Calculated properties

| Compound | Space group | System | Functional | Remark | Result |
|---|---|---|---|---|---|
| orthorhombic NbV | Imma, #74 | - | DFT (r2SCAN) | - | volume 15.7 Å3/atom |
| monoclinic PbSnSr2Br8 | C2/m, #12 | - | rVV10 | - | heat of formation -1.76 eV atom⁻¹ |
| cubic InHf3 | Pm-3n, #223 | - | PET-OMAD-S (machine-learned potential) | - | volume 21.1 Å3/atom |
| tetragonal PtCa2LaBa | P4/mmm, #123 | - | DFT-PBEsol | without LO-TO splitting | highest optical phonon frequency at Γ 200 cm^-1 |
| tetragonal ZnLa2O4 | I4/mmm, #139 | - | r2SCAN+rVV10 | - | heat of formation -3.08 eV atom⁻¹ |
| tetragonal AuBGeO4 | I-4, #82 | - | hybrid DFT (HSE06) | - | volume 12.1 Å3/atom |
| trigonal NaCsPH | P3m1, #156 | - | SG4 | without LO-TO splitting | highest optical phonon frequency at Γ 2176 cm^-1 |
| orthorhombic Rb5ClI4 | Immm, #71 | - | RS-DDH | - | computed energy band gap 6.38 eV |
| cubic InSc7 | Fm-3m, #225 | - | SOGGA | - | volume 23.1 Å3/atom |
| CaTiF6 | Fm-3m | - | DFT (LDA) | - | heat of formation -3.83 eV atom⁻¹ |
| Ta3Ru | P4/mmm | - | DFT-PBEsol | - | frequency of the lowest Γ-point optical mode (negative values denote imaginary frequencies) 116.8 cm^-1 |
| Sr2CaLaIr | P4/mmm | - | DFT-PBEsol | without LO-TO splitting | highest optical phonon frequency at Γ 150 cm^-1 |
| CsMg4PAs2 | P4/mmm | - | DFT-PBEsol | - | average electron effective mass 0.33 m₀ |
| orthorhombic Hg3MgO4 | Cmcm, #63 | - | DD-RSH-CAM | - | computed energy band gap 1.88 eV |
| trigonal ZnMgO2 | P-3m1, #164 | +1% [0001] uniaxial strain | DFT-PBEsol | without LO-TO splitting | highest optical phonon frequency at Γ 643 cm^-1 |
| tetragonal YLaS2 | P4/mmm, #123 | - | HISS | - | θ_D^el 349.3 K |
| hexagonal SnCuBa | P63/mmc, #194 | - | DFT-PBEsol | - | computed energy band gap 0.00 eV |
| tetragonal Ti5TaC3N3 | P4mm, #99 | - | DFT (LDA) | - | heat of formation -1.51 eV atom⁻¹ |
| ZrCoNiSi2 | I-4m2 | +1% uniaxial strain along [001] | PBEsol+DMFT | - | largest paramagnetic-state d-shell local moment at long times 0.381 μ_B; largest instantaneous d-shell magnetic moment 1.381 μ_B; effective mass enhancement 1.462 |
| tetragonal GaNaFr2Cl5F | I4mm, #107 | +5.4% shear, axes [110] and [001] | DFT (r2SCAN) | - | ε_s 9.3 |
| tetragonal MoSi2C3 | I-4m2, #119 | - | DFT-PBEsol | - | computed energy band gap 0.00 eV |
| monoclinic SnTi2ZrS8 | P2/m, #10 | - | GFN1-xTB (tight binding) | doubtful: it relaxed to a cell whose proportions differ from the given one's by over 8% | DOS within ~0.4 eV of E_F 0.897 states/eV per atom |
| cubic Cd3CaF8 | Pm-3m, #221 | - | vdW-DF-cx | - | enthalpy of mixing ΔH_mix from the Fm-3m end members CaF2 and CdF2 -5.711 meV/atom |
| monoclinic Y2Ba2O5 | C2/m, #12 | - | DFT (r2SCAN) | - | a-axis length 12.35 Å; unit cell dimension b 4.299 Å; length of lattice vector c 7.083 Å; mass per unit volume 5.655 g cm⁻³; mean nearest-neighbour distance 2.348 Å; cell angle beta (conventional cell) 123.7 ° |